{"formula": "rhombohedral BaCo(AsO₄)₂", "sg": "R3̄", "xc": "r²SCAN+U shifted to the HSE06 gap", "ordinary-ray index of refraction at a wavelength of 589 nm": 2.26, "RI at 589 nm (along c)": 2.23}
{"formula": "monoclinic Na₃Sc₂NpSe₆", "sg": "C2/m", "xc": "r²SCAN shifted to the HSE06 gap", "n(589 nm, E ⊥ ab)": 2.47, "refractive index n along [100] at λ = 589 nm": 3.02, "real part of the refractive index for E ∥ b at 589 nm": 3.37}
{"formula": "monoclinic Pb(BF₄)Br", "sg": "C2/m", "xc": "r²SCAN shifted to the HSE06 gap + spin-orbit coupling", "real part of the refractive index for E ∥ b at 589 nm": 1.62, "n at 589 nm along the indicatrix axis 30° from the crystallographic c axis": 1.85, "refractive index at 589 nm in a direction 48° from the a axis": 1.89}
{"formula": "monoclinic Nb₃Sb₃O₁₃", "sg": "Cm", "xc": "r²SCAN shifted to the HSE06 gap", "n at 589 nm along the indicatrix axis 13° from the crystallographic c axis": 2.10, "refractive index at 589 nm in a direction 47° from the a axis": 2.15, "real part of the refractive index for E ∥ b at 589 nm": 2.27}
{"formula": "tetragonal NaBiF₄", "sg": "P4/mmm", "xc": "r²SCAN shifted to the HSE06 gap + spin-orbit coupling", "ordinary-ray index of refraction at a wavelength of 589 nm": 1.72, "RI at 589 nm (along c)": 1.69}
{"formula": "trigonal Sr₁₀O(PO₄)₆", "sg": "P3", "xc": "r²SCAN shifted to the HSE06 gap", "ordinary-ray index of refraction at a wavelength of 589 nm": 1.67, "RI at 589 nm (along c)": 1.68}
{"formula": "orthorhombic BaLaCuSe₃", "sg": "Pnma", "xc": "r²SCAN+rVV10 shifted to the HSE06 gap", "refractive index n along [100] at λ = 589 nm": 2.80, "real part of the refractive index for E ∥ b at 589 nm": 2.80, "RI at 589 nm (along c)": 2.72}
{"formula": "tetragonal LiAlTe₂", "sg": "I4̄2d", "xc": "r²SCAN+rVV10 shifted to the HSE06 gap", "ordinary-ray index of refraction at a wavelength of 589 nm": 2.55, "RI at 589 nm (along c)": 2.57}
{"formula": "Mg6MnFeO8", "sg": "P4/mmm", "xc": "r²SCAN+U shifted to the HSE06 gap", "ordinary-ray index of refraction at a wavelength of 589 nm": 1.87, "RI at 589 nm (along c)": 1.88}
{"formula": "trigonal CoHfBr₆", "sg": "P3̄1c", "xc": "r²SCAN+U+rVV10 shifted to the HSE06 gap", "ordinary-ray index of refraction at a wavelength of 589 nm": 2.14, "RI at 589 nm (along c)": 2.08}
{"formula": "trigonal RaTlBi", "sg": "P3m1", "xc": "r²SCAN shifted to the HSE06 gap + spin-orbit coupling", "ordinary-ray index of refraction at a wavelength of 589 nm": 3.58, "RI at 589 nm (along c)": 3.59}
{"formula": "triclinic C₂₀H₁₂AgN₃O₃", "sg": "P1̄", "xc": "r²SCAN+rVV10 shifted to the HSE06 gap", "n at 589 nm along the indicatrix axis 34° from the crystallographic c axis": 1.62, "refractive index at 589 nm in a direction 28° from the a axis": 1.97, "refractive index n for 589 nm light polarised nearly perpendicular to (010)": 2.62}
{"formula": "K2Fe(AsO4)2", "sg": "P-3", "xc": "r²SCAN+U shifted to the HSE06 gap", "ordinary-ray index of refraction at a wavelength of 589 nm": 2.78, "RI at 589 nm (along c)": 2.12}
{"formula": "triclinic Pb₄Zr₂Ta₂O₁₃", "sg": "P1", "xc": "r²SCAN shifted to the HSE06 gap", "refractive index n along [100] at λ = 589 nm": 2.34, "real part of the refractive index at 589 nm with the electric field 44° off the b axis": 2.34, "n at 589 nm along the indicatrix axis 58° from the crystallographic c axis": 2.37}
{"formula": "montebrasite (LiAl(PO₄)(OH))", "xc": "r²SCAN shifted to the HSE06 gap", "n at 589 nm along the indicatrix axis 29° from the crystallographic c axis": 1.61, "real part of the refractive index at 589 nm with the electric field 16° off the b axis": 1.61, "refractive index at 589 nm in a direction 22° from the a axis": 1.63}
{"formula": "triclinic FrCoF₆", "sg": "P1̄", "xc": "r²SCAN+U shifted to the HSE06 gap", "refractive index at 589 nm in a direction 39° from the a axis": 1.88, "n at 589 nm along the indicatrix axis 43° from the crystallographic c axis": 1.88, "real part of the refractive index at 589 nm with the electric field 24° off the b axis": 1.91}
{"formula": "anglesite (PbSO₄)", "sg": "Pnma", "xc": "r²SCAN shifted to the HSE06 gap", "refractive index n along [100] at λ = 589 nm": 1.92, "real part of the refractive index for E ∥ b at 589 nm": 1.89, "RI at 589 nm (along c)": 1.90, "experiment": "refractive index = 1.85 (orthorhombic, at 589 nm), refractive index = 1.884 (anglesite, single crystal, at 589 nm, mean of the principal indices)"}
{"formula": "monoclinic HoMoO₄Cl", "sg": "C2/m", "xc": "r²SCAN shifted to the HSE06 gap", "real part of the refractive index for E ∥ b at 589 nm": 1.92, "RI at 589 nm (along c)": 2.04, "RI (589 nm, ⊥ bc plane)": 2.05}
{"formula": "FrSmZnSe3", "sg": "Cmcm", "xc": "r²SCAN+rVV10 shifted to the HSE06 gap", "refractive index n along [100] at λ = 589 nm": 2.50, "real part of the refractive index for E ∥ b at 589 nm": 2.36, "RI at 589 nm (along c)": 2.50}
{"formula": "monoclinic C₁₂H₁₂Br₂MnN₄O₂", "sg": "C2/c", "xc": "r²SCAN+rVV10 shifted to the HSE06 gap", "refractive index at 589 nm nearly normal to the ab plane": 1.79, "real part of the refractive index for E ∥ b at 589 nm": 1.89, "refractive index at 589 nm in a direction 3° from the a axis": 2.04}
{"formula": "monoclinic ZnBe₂Te₃", "sg": "Cc", "xc": "r²SCAN shifted to the HSE06 gap", "n at 589 nm along the indicatrix axis 17° from the crystallographic c axis": 2.82, "real part of the refractive index for E ∥ b at 589 nm": 2.84, "refractive index at 589 nm in a direction 36° from the a axis": 2.84}
{"formula": "monoclinic CsPuCl₄", "sg": "P2₁/c", "xc": "r²SCAN+rVV10 shifted to the HSE06 gap", "n(589 nm, E ⊥ ab)": 1.68, "real part of the refractive index for E ∥ b at 589 nm": 1.71, "refractive index n along [100] at λ = 589 nm": 1.72}
{"formula": "monoclinic Rb₂Pu₂TiSe₆", "sg": "C2/m", "xc": "r²SCAN+rVV10 shifted to the HSE06 gap", "real part of the refractive index at 589 nm with the electric field 21° off the b axis": 2.28, "refractive index at 589 nm in a direction 21° from the a axis": 2.48, "refractive index at 589 nm nearly normal to the ab plane": 2.41}
{"formula": "monoclinic BaCu₂SnS₄", "sg": "C2", "xc": "r²SCAN shifted to the HSE06 gap", "n at 589 nm along the indicatrix axis 55° from the crystallographic c axis": 2.40, "refractive index at 589 nm in a direction 14° from the a axis": 2.85, "real part of the refractive index for E ∥ b at 589 nm": 3.01}
{"formula": "orthorhombic Rb₂AgBrF₃", "sg": "Amm2", "xc": "r²SCAN shifted to the HSE06 gap", "refractive index n along [100] at λ = 589 nm": 1.51, "real part of the refractive index for E ∥ b at 589 nm": 1.57, "RI at 589 nm (along c)": 0.06}
{"formula": "orthorhombic CaCeCuSe₃", "sg": "Cmcm", "xc": "r²SCAN+rVV10 shifted to the HSE06 gap", "refractive index n along [100] at λ = 589 nm": 2.60, "real part of the refractive index for E ∥ b at 589 nm": 2.54, "RI at 589 nm (along c)": 2.62}
{"formula": "triclinic Tl₃Fe₂Br₈", "sg": "P1", "xc": "r²SCAN+U+rVV10 shifted to the HSE06 gap", "refractive index at 589 nm in a direction 5° from the a axis": 2.16, "n at 589 nm along the indicatrix axis 21° from the crystallographic c axis": 2.24, "refractive index n for 589 nm light polarised nearly perpendicular to (010)": 2.27}
{"formula": "monoclinic CaAg₄Cl₆", "sg": "Cm", "xc": "r²SCAN+rVV10 shifted to the HSE06 gap", "refractive index at 589 nm nearly normal to the ab plane": 1.96, "real part of the refractive index for E ∥ b at 589 nm": 1.97, "refractive index at 589 nm in a direction 6° from the a axis": 2.03}
{"formula": "monoclinic CsLiPbSe₂", "sg": "C2/m", "xc": "r²SCAN+rVV10 shifted to the HSE06 gap", "n at 589 nm along the indicatrix axis 36° from the crystallographic c axis": 2.44, "real part of the refractive index for E ∥ b at 589 nm": 2.55, "refractive index at 589 nm in a direction 36° from the a axis": 2.66}
{"formula": "monoclinic Li₃Ni₄O₈", "sg": "C2/m", "xc": "r²SCAN+U shifted to the HSE06 gap", "n at 589 nm along the indicatrix axis 54° from the crystallographic c axis": 2.53, "refractive index at 589 nm in a direction 20° from the a axis": 2.89, "real part of the refractive index for E ∥ b at 589 nm": 3.05}
{"formula": "hexagonal Y₃CuSnS₇", "sg": "P6₃", "xc": "r²SCAN shifted to the HSE06 gap", "ordinary-ray index of refraction at a wavelength of 589 nm": 2.78, "RI at 589 nm (along c)": 2.75}
{"formula": "trigonal SrZnVF₆", "sg": "P312", "xc": "r²SCAN+U shifted to the HSE06 gap", "ordinary-ray index of refraction at a wavelength of 589 nm": 1.49, "RI at 589 nm (along c)": 1.48}